First-principles data

Mo5Nb in Cmmm
functional: r2SCAN meta-GGA
remark: without LO-TO splitting
highest zone-center phonon: 270 cm-1

AgEuFSe in P4/nmm
functional: DFT (PBEsol)
remark: without LO-TO splitting
highest zone-center phonon: 274 cm-1

Pd2PtSi4 in R-3m, at 3 GPa
functional: MACE-MPA-0 (machine-learned potential)
remark: without LO-TO splitting
highest zone-center phonon: 346 cm-1

InN4Sc2Y in Pmm2
functional: DFT (PBEsol)
remark: without LO-TO splitting
highest zone-center phonon: 594 cm-1

Cu2Ni3Y in P6/mmm, +1.5% biaxial strain in the (0001) plane, other dimensions held
functional: DFT (PBEsol)
remark: without LO-TO splitting
highest zone-center phonon: 308 cm-1

KTe in Pbam
functional: SG4
remark: without LO-TO splitting
highest zone-center phonon: 150 cm-1

Mg2Cd2HgSe5 in Imm2
functional: DFT (PBEsol)
remark: without LO-TO splitting
highest zone-center phonon: 285 cm-1

GeMoSi3V in Cm, +4.5% biaxial strain in the (100) plane, other dimensions held
functional: DFT (PBEsol)
remark: without LO-TO splitting
highest zone-center phonon: 376 cm-1